Calculated properties

Within ωB97X-D3(BJ), the Hf(CH3O)3(HCHO) + HF abstraction channel of the gas-phase F + Hf(CH3O)4 reaction is found to have a Hirshfeld atomic charge of hafnium in product 1 of 0.89 e, a r(F–H) for the bond formed in the second product of 0.93 Å, a second-product Mayer bond order for the newly created F–H bond of 0.97 and a Hirshfeld charge of the fluorine atom in the second product of -0.22 e. a single Cr adatom on TiN(111), with a full layer of O in the places of the next N was studied in transition-state theory on r2SCAN+rVV10 (remark: this method missed its lab check on barriers; an idealized termination), where its surface-diffusion hop rate per path, lowest-barrier direction, 25 °C equals 2.6e+09 s⁻¹, its surface-diffusion hop rate per path, lowest-barrier direction, 100 °C equals 1e+10 s⁻¹ and its surface-diffusion hop rate per path, lowest-barrier direction, 250 °C equals 4.7e+10 s⁻¹. O substituting for As at the As core of an intrinsic (vacancy-type) Frank partial in cubic GaAs (gallium arsenide) in #216 ((111) stacking fault bounded by a 1/3⟨111⟩ partial running along ⟨110⟩, minimum-energy core found, linear defect density 1 per 16.0 Å) was studied in HSE06 on r2SCAN geometries (remark: the same calculation in r2SCAN missed its lab check in Si; the clean core has a lower form, which was corrected for; includes the potential of a charged line, which depends on the cell), where its segregation energy to the dislocation with EF at VBM + 0.26 eV, sign chosen so that positive means attraction equals 2.10 eV and its segregation energy to the dislocation with EF at VBM + 1.22 eV, sign chosen so that positive means attraction equals 1.94 eV. Within ωB97X-D3(BJ), the transition state of the gas-phase abstraction Ru(acac)2(CO)2 + CH3 → Ru(CH3C(O)CHC(CH2)O)(acac)(CO)2 + CH4 (doublet path; acac: acetylacetonate) is found to have a modulus of the imaginary frequency ω‡ of 1695 cm-1, a Hirshfeld charge of the first reactant fragment of -0.02 e and a total spin population on the atoms of the first reactant of 0.46. Within r2SCAN on r2SCAN+rVV10 geometries, the reaction Si-N + CH3OH → Si-OCH3 + H-N of one molecule with one Si-N bond in Si2N2O in non-crystalline form (lowest value found among bonds of this type) (remark: barely checked against measurements; a learned potential made the glass; probably about 0.2 eV too low, to judge by coupled cluster on molecules; the attacked bond doesn't fully break) is found to have a reaction barrier measured from the free molecule and the empty glass of 1.42 eV. Within rev-vdW-DF2, the reaction Rh(CH2CHCHCH2)(Cp)* → Rh(Cp)* + CH2CHCHCH2* on Rh(111) precovered with 7.6 CO per nm² (surface cell area 1.57 nm²) (remark: a lower path may have been missed; DFT didn't follow the whole path) is found to have a d(Rh–C) at the transition state for the bond being cleaved of 2.07 Å, a magnitude of the imaginary frequency at the transition state in the rigid-slab approximation of 28 cm-1, a net Bader charge of the adsorbate at the transition state of 0.55 e and a ZPE correction to the forward barrier of -0.03 eV. Within HSE06-D3(BJ)//r2SCAN+rVV10, the etch step (*Si)2(*SiCl)SiCl + ClF3(g) → (*Si)2SiClF + *SiCl(ClF2) (ClF3 breaking the Si-Si dimer bond) on Si(100)-(2×1), with one Cl on each dimer atom (1.18 nm² cell) (remark: not checked against measurements) is found to have an E_ads = E(surface + reactant) − E(surface) − E(reactant) of -0.06 eV, a reaction energy ΔEr (product relative to isolated reactants) of -1.29 eV and a reaction energy E_rxn of product formation at the best site located, referenced to infinitely separated reactants of -3.54 eV. Within r2SCAN molecular dynamics, the recoil ejection of Cu from the surface of initially bare Cu(111), then modified (added H: 27.3 per nm²) (kick along the outward normal to the Cu atom, which has 9 Cu-Cu and 4 Cu-H bonds to the surface and lies 0.98 Å below the highest atom, 0.66 nm² cell at 0 K, one trajectory after a recoil of 6.027 eV, the departing fragment being the kicked atoms with any ligands that hung on them, less any that have broken away) (remark: may be off, as the trajectory didn't conserve energy well) is found to have a restoring force acting on the outgoing fragment, t = 104.25 fs of 1.14 eV/Å, a restoring force acting on the outgoing fragment, t = 129.84 fs of 0.34 eV/Å, a restoring force acting on the outgoing fragment, t = 161.63 fs of -0.20 eV/Å, a restoring force acting on the outgoing fragment, t = 194.51 fs of 0.21 eV/Å and a restoring force acting on the outgoing fragment, t = 229.21 fs of 0.41 eV/Å. Within RPBE//rev-vdW-DF2, the reaction HfH(cyclo[CCHCHCHCH])* → HfH* + cyclo[CCHCHCHCH]* on Hf/N-terminated HfN(100) (remark: this method puts whole depositions too far uphill) is found to have a reaction energy E_rxn, non-interacting separate adsorbates of 2.07 eV. The ligand transfer F* + AlCl(CH3)2 → Cl* + AlF(CH3)2, which hands Cl to a top Zr atom (originally bonded to 5 F and 3 O; already with 1 Cl in place of as many F) on fluorinated m-ZrO2(-111), F areal density 18.0 × 10¹⁴ cm⁻² (1.33 nm² surface cell) was studied in HSE06-D3(BJ)//r2SCAN+rVV10 (remark: not checked against measurements; the starting surface has a lower form; the surface is metastable, as it has a lower form), where its E_ads of the reactant prior to reaction (more negative = stronger binding) equals -1.64 eV and its energy of the adsorbed product state with respect to the separated reactants equals -0.99 eV. near-interface O vacancy in HfSiO4/Si(001) (7.1 Å into the amorphous HfSiO4 from interface 1, the upper (001) face of Si against HfSiO4, at a site bonded to 2 Hf + 1 Si, Fermi level at the VBM of Si, against O2 molecules) was studied in DFT-r2SCAN (remark: one site in one model; a nearby site is lower; a lower state of another sort isn't counted; not converged with the cell's size; a lower structure may be missing; not checked against measurements), where its ΔHf (q = +2) equals 4.85 eV. A gain peak (mostly the O-H stretch of weakly hydrogen-bonded OH bonded to two Ir) in the infrared difference spectrum (after less before, reacting groups only, field normal to the surface, 20 cm-1 line width) of the step RuCp2 → C10H9Ru* + H* (RuCp2 dissociates at a C-H bond of a ring) on Ir(111) with 0.25 ML of O in fcc hollows, (2×2) (cell area 1.0 nm²) was studied in r2SCAN+rVV10 (remark: not checked against measurements; the product may have lower forms), where its increase in infrared intensity per cell (equivalent single line of the same height) equals 22 km/mol. Within DFT-HSE06, an O vacancy with added S near the interface of orthorhombic Hf0.5Zr0.5O2(100) on amorphous SiO2 (0.7 Å into the orthorhombic Hf0.5Zr0.5O2 from interface 1) (remark: one site in one model; a lower state of another sort isn't counted; the defect moves or rebonds away from this site; includes a wider rearrangement of the stack; not checked against measurements) is found to have a binding energy (positive if bound) relative to a free S atom (Fermi level at the VBM of orthorhombic Hf0.5Zr0.5O2) of 8.91 eV. Within r2SCAN-D4//ωB97X-D3(BJ), the gas-phase reaction MoH2Cp2 + Si(NH2)(OSiH3)3 → MoH(NH2)Cp2 + SiH(OSiH3)3 (second reactant: a molecular model of an amino group on oxide; surface modeled: silicon oxynitride) (remark: not checked against measurements) is found to have a ΔH of reaction at 298 K of 135.3 kJ/mol. Within r2SCAN+rVV10, the reaction 1/2 F2(g) → F(surface) on initially bare Pd(111), after adsorbing 15.3 F per nm² (0.79 nm² cell) (remark: this method missed its lab check; a rebuilt layer, which a real surface needn't reach; its electronic state is in doubt; r2SCAN+rVV10's magnetism here may be an artefact) is found to have an average reaction energy from zero to this coverage of -2.23 eV and a mean differential reaction energy over the coverage step from 11.5 per nm² to this coverage of -2.07 eV. monoclinic Hf0.5Zr0.5O2, space group P21/c, doped with europium (12.5% of cation sites) and containing 3.12% compensating oxygen vacancies (zero pressure, one Hf14Zr14Eu4O62 SQS) was studied in r2SCAN+rVV10 (remark: not checked against measurements), where its ⟨ε∞⟩ equals 4.62. the reaction Si3H8* → SiH3SiH2* + SiH3* on Si-terminated MnP-type RhSi(011) (axes b < a < c) precovered with 10.1 F per nm² (surface cell area 1.58 nm²) was studied in RPBE//rev-vdW-DF2 (remark: the surface itself rearranges; the layer rearranges into a lower form than its reference; the layer has a lower arrangement that the search missed; counts from the reactant's rearranged layer; the top may be too high, as its layer is in a higher form than the reactant's; may include a further rebuilding of the surface; only an estimate, as no saddle converged; the reactant is unbound in this method, so this means little), where its forward activation barrier from the adsorbed reactant equals 1.67 eV. Within DFT-HSE06, the O–Ti complex (O_i–Ti_Hf) in orthorhombic HfO2 (hafnium oxide) in #29 (charge +1, spin 1/2, about C1 symmetry, nucleus: O with 3 Hf at 2.05 to 2.13 Å and 1 Ti at 2.70 Å, 2.52 Å from the atom with the most spin) (remark: this charge is never the stable one; the electron may be partly the host's own) is found to have a p-orbital spin population in the atom's PAW sphere of 0.020 electrons. Within DFT-r2SCAN, N on Si's site with added H near the interface of pseudomorphic Si0.75Ge0.25 on Si(001) (Si0.75Ge0.25 side of interface 1, d = 7.9 Å) (remark: one site in one model; one charge is only metastable; the passivant doesn't stay bonded at the defect; the same calculation in HSE06 missed its lab check) is found to have an energy of the +1/0 transition level relative to the valence-band edge of Si0.75Ge0.25 of -0.53 eV and an energy of the 0/-1 transition level relative to the valence-band edge of Si0.75Ge0.25 of 0.92 eV. Within DFT-HSE06, the Li–Cl complex (Li_Ga–Cl_O) in monoclinic gallium oxide (charge 0, spin 1/2, on the Ga site with 4 O at a mean 1.84 Å and the O site with 3 Ga at a mean 1.91 Å, about C1 symmetry, nucleus: O with 3 Ga at 1.86 to 2.02 Å, 2.45 Å from the atom with the most spin) is found to have a ¹⁷O hyperfine coupling (Axx + Ayy + Azz)/3 of -39.2 MHz, an anisotropic ¹⁷O hyperfine coupling constant b (A∥ = a + 2b) of -27.5 MHz, a nuclear quadrupole coupling constant of ¹⁷O of 2.81 MHz, a η of 0.11, an integrated spin magnetization in the atom's Voronoi volume of 0.157 electrons and a site-projected net spin of s character (PAW sphere) of 0.006 electrons. Within DFT-r2SCAN, a Ga atom (with a share of the trapped electrons; neighbours O at 1.89, 1.91 and 1.92 Å; nearest metal Zn at 2.45 Å; 3.36 Å from the defect) at interstitial H (charge -1; as a hydroxyl; nearest metals Zn at 2.5 Å, Zn at 2.6 Å, Ga at 2.7 Å, In at 2.9 Å and Zn at 3.0 Å) in In-Ga-Zn oxide (amorphous, 1:1:2 metal atomic ratio) (remark: not checked against measurements; a learned potential made the glass; metals trap two of the electrons, and in HSE06 such forms are almost never as stable as charge +1; includes a lasting rearrangement of the glass; without the cell's charged background, about 0.2 eV higher per unit of positive charge; with the core hole its sign may differ) is found to have a Ga 1s BE shift (initial state only) vs. mean Ga BE of the defect-free film of -0.03 eV and an initial-state contribution to the Ga 1s binding energy shift, referenced to the same atom with no defect present of 0.14 eV. H interstitial in amorphous In-Ga-Zn-O (In:Ga:Zn = 4:1:1) (EF at CBM, ½H2 as reference state, 174-atom structure no. 6) was studied in DD-PBE0 (remark: a learned potential made the glass; the activation energy is too high, to judge by measurements), where its sum of the lowest formation energy and the long-range migration barrier, charge +1 equals 0.16 eV. Within PBEsol on HSE06 geometries, Cu on Zn's site next to S on O's site in wurtzite ZnO in P63mc (charge 0, spin 1/2, about Cs symmetry, nucleus: O with 4 Zn at 1.96 to 1.98 Å, 5.33 Å from the atom with the most spin, mean of 2 alike) is found to have a ¹⁷O hyperfine coupling (Axx + Ayy + Azz)/3 of -5.24 MHz, an anisotropic ¹⁷O hyperfine coupling constant b (A∥ = a + 2b) of -1.62 MHz, a nuclear quadrupole coupling constant of ¹⁷O of 0.62 MHz and an integrated spin magnetization in the atom's Voronoi volume of 0.010 electrons. Within DFT-PBEsol, the band of the symmetric N-H stretch of weakly hydrogen-bonded NH2 bonded to Si (3 modes per cell) at the reacting site before the step N-H* + Ru(EtCp)(dmpd) → N-Ru(EtCp)* + Hdmpd (dmpd = 2,4-dimethylpentadienyl) on β-Si3N4(0001) with 6.0 NH2 and 6.0 NH per nm² (1.5 nm² cell) (remark: such values missed their lab check in r2SCAN+rVV10) is found to have an intensity-weighted harmonic frequency ΣI_iω_i/ΣI_i of 3366 cm-1. Within HISS, the H interstitial near the SiO2/4H-SiC(11-20) interface (amorphous SiO2 layer, 4.3 Å away from interface 1, bonded to 1 oxygen when the charge is +1 and to 1 silicon when it is -1) (remark: one site in one model; a metastable level in HSE06; its rebonding leaves an atom further out short of a bond; the H stays a proton, with its electrons on the stack's own atoms; not converged with the cell's size; the same calculation in HSE06 missed its lab check) is found to have a (+1/0) charge transition level above the VBM of 4H-SiC of 3.04 eV. cubic zinc blende Al0.75Sc0.25N with As replacing 8.33% of the anions (zero pressure, one Al36Sc12N44As4 SQS) was studied in r2SCAN+rVV10, where its effective coordination number (ECN) of Al equals 3.7, its mean interatomic distance from Al to its bonded neighbors equals 1.912 Å, its effective coordination number (ECN) of Sc equals 3.8, its mean interatomic distance from Sc to its bonded neighbors equals 2.104 Å, its effective coordination number (ECN) of N equals 3.8 and its mean interatomic distance from N to its bonded neighbors equals 1.938 Å. The band of the antisymmetric Si-O stretch of O bonded to two Si (one mode per cell) at the reacting site before the step O-SiMe3* + MgCp2 → O-Mg(C5H5)* + Si(C5H5)Me3 (earlier: SiMe3(NMe2) binds at O-H and loses NMe2 as HNMe2) on α-cristobalite SiO2(101) with a single-silanol density of 4.9 nm⁻² (cell area 1.6 nm²) was studied in rev-vdW-DF2 (remark: not checked against measurements), where its out-of-plane IR intensity per cell equals 310 km/mol. An In atom (bonded to 6 O; to 5 O without the defect; 2.88 Å from the defect) at an O vacancy (charge +2; the missing O was bonded to 4 Zn; nearest metals Zn at 2.2 Å, Zn at 2.2 Å, Zn at 2.3 Å, Zn at 2.6 Å and In at 2.9 Å) in amorphous In-Zn oxide (In:Zn = 1:5) was studied in LAK on r2SCAN geometries (remark: such values missed their lab check, which had only other elements; a learned potential made the glass), where its quadrupole coupling constant C_Q of ¹¹⁵In equals -271 MHz. Within optB88-vdW//rev-vdW-DF2, the decomposition of surface-bound RuH2(PF3)4 to surface-bound RuH(PF3)4 and H on Al-terminated RuAl(100) bearing an H precoverage of 13.6 per nm² (surface cell area 1.61 nm²) (remark: the same calculation in rev-vdW-DF2 missed its lab check on clean surfaces' barriers; any barrier to entering the layer is left out; only an estimate, as no saddle converged) is found to have a transition-state energy referenced to the vapor-phase reactant of -1.78 eV. near-interface Ge_Ga plus H in an a-HfO2/a-InGaZnO4 stack (2.9 Å into the a-InGaZnO4 from interface 1) was studied in DFT-HSE06 (remark: one site in one model; this method missed its lab check), where its Fermi contact coupling of 115In at the atom carrying the most spin, charge state +1 equals 4752.3 MHz. Within r2SCAN+rVV10, the reaction Si-CH3 + HBr → Si-Br + CH4 of one molecule with one Si-CH3 bond in porous organosilicate glass (SiCOH) with two methyl groups to three Si (modelled as Si27C18O45H54) (at one 1.84 Å bond picked as typical, with the attacked Si bonded to 3 O and 1 C, and the leaving C to 3 H and 1 Si at angles of 110°, 111° and 111° to the bond) (remark: the glass is a bond-switching model) is found to have a zero-point correction ΔE_ZPE for the intact molecule adjacent to the bond before reaction (vs. isolated molecule and pristine glass) of 0.05 eV, a change in zero-point energy from the isolated gas molecule and empty glass to the transition state of 0.07 eV and a ΔE_ZPE for the reaction of the free gas with the empty glass, with the by-product removed to the gas phase of 0.08 eV. Within DFT-HSE06, the Zn–Zn complex (Zn_Ga–Zn_Ga) in GaN (gallium nitride) (charge 0, spin 1, about Cs symmetry, nucleus: Ga with 4 N at 1.93 to 1.95 Å, 1.93 Å from the atom with the most spin) (remark: probably depends on the cell's size; the isotropic part lacks core polarization) is found to have a smallest-magnitude principal value of the ⁶⁹Ga hyperfine tensor of -54.3 MHz, a middle principal value of A(⁶⁹Ga) by magnitude of -54.7 MHz and a largest-magnitude principal value of the ⁶⁹Ga hyperfine tensor of -56.4 MHz.